Calculated properties

CdCu2S4Si (105) (I-42m) by r2SCAN → surface energy γ 0.5 J m-2
Ca2N2Sr (101) (Ibca) by r²SCAN+U → surface energy γ 0.9 J m-2
KMg2NP2Th (P4/nmm) by HSE06 → theoretical bandgap energy 2.1 eV
Ga12O17 (100) (C2/m), on: cation by r2SCAN → E_ads (H2O, metal/metalloid ion site) -0.88 eV, E_ads (NH3, metal/metalloid ion site) -1.30 eV, relative energy of adsorption ΔE_ad(H2O) − ΔE_ad(NH3) at a surface metal or metalloid ion 0.42 eV
NiP16Si8W4 (R3m) by r²SCAN+rVV10 → G 50 GPa, modulus of elasticity in tension 125 GPa
AlGaNdO6Tb (P21) by HSE06 (remark: 4f levels left out) → theoretical bandgap energy 6.8 eV
AcSi2 (P6/mmm) by r²SCAN+rVV10 → bulk modulus 76 GPa
P2O3 (P-1) by HSE06+D3 → ΔH_f -1.7 eV per atom; vs measured: P4O6 (P21/m): formation enthalpy = -1641.2 kJ/mol (298 K)
Ti3Au2C2 (R-3m) by r2SCAN → theoretical density 9.92 g/cm3, energy above the convex hull of competing phases -8 meV/atom, cohesive energy 5.94 eV per atom, DOS at the Fermi level 0.48 per eV per atom
Nb2O4Rb (Pmmn) by r2SCAN → ΔH_f -2.6 eV per atom
Cu2F4MgSe2Sr4Te2 (P-4m2) by derived from a search for surface states (r²SCAN) (remark: may differ on a face or cut of like energy) → bulk bandgap retention at the surface with a semilocal functional 95 %
Lu8O11 (P-1) by HSE06 → theoretical bandgap energy 1.3 eV
CaMg2P2 (P-3m1) by a search for surface states (r²SCAN) → theoretical combined extension of occupied and unoccupied surface states into the gap 0.00 eV, theoretical extent of occupied surface states into the band gap 0.00 eV, theoretical extension of empty surface states into the gap from the conduction band edge 0.00 eV
InLiMg6Te8 (Imm2) by r²SCAN+rVV10 → bulk modulus 36 GPa
N15V14 (P-6m2) by PBEsol → magnetic moment 0.0 Bohr magnetons per atom
GeMg31O40Zn8 (P4/m) by r2SCAN → average volume per atom 10 Å³/atom